Simulation summary

Task: estimate the SevenNet-l3i5 (machine-learned potential) result for Ca8Pd5AuZn2 [Fmm2] (Fmm2 order with 17% unlike pairs).
Answer: energy relative to the Fmm2 ordering with 33% unlike pairs 4.031 meV atom⁻¹